r²SCAN gives Cs2BaPu3O12 in P-1 an electron effective mass at 20° from c* of 3.4 m_e and an electron effective mass me* at 8° to [1−10] of 7.7 m_e.

r2SCAN+U+rVV10 predicts that CsTiSnCl6 in C2 has a μ_0M_s of 0.040 T.

r²SCAN predicts that La3SnSi in Cmmm has a computed energy gap of 0.00 eV.

r²SCAN predicts that Mg2Rh4GaSi in P4/mmm has an incompressibility of 187 GPa.